Calculated properties

thermal ALD of Cu on Cu(111) from Cu(P(CH3)3)(acac), then SiH4, doses: 10 Pa for 2 s then 100 Pa for 10 s, with 5 s purges, acac: acetylacetonate / a mean-field microkinetic model on r2SCAN+rVV10//rev-vdW-DF2 (worse than guessing on published processes) (remark: this model missed its lab check; the model has no sink for the precursor's carbon, so any that stays limits growth; unlimited, CVD-like growth from an endless supply of gas, with solid SiO2 favoured; not yet steady) / net GPC (Cu, 100 °C): 1600 atoms/nm²